{"compound": "interstitial H near the interface of amorphous Al2O3 on monolayer WSe2", "system": "0.4 Å into the monolayer WSe2 from interface 2, bonded to 1 O at charge +1, bonded to 2 Al at charge -1", "method": "TASK", "remark": "one site in one model; its depth differs with its charge; the same calculation in HSE06 missed its lab check", "(+1/-1) charge transition level above the VBM of monolayer WSe₂ [eV]": 1.05}
{"compound": "O_i near the a-HfO₂/1L-WSe₂ interface", "system": "0.2 Å into the monolayer WSe2 from interface 1, bonded to 1 Hf + 1 Se at charge 0, bonded to 3 Hf at charge -2", "method": "TASK", "remark": "one site in one model; one charge is only metastable; the defect moves or rebonds away from this site; its depth differs with its charge; the same calculation in HSE06 missed its lab check", "(0/-2) charge transition level above the VBM of monolayer WSe₂ [eV]": -0.25, "(-1/-2) charge transition level above the VBM of monolayer WSe₂ [eV]": -1.82}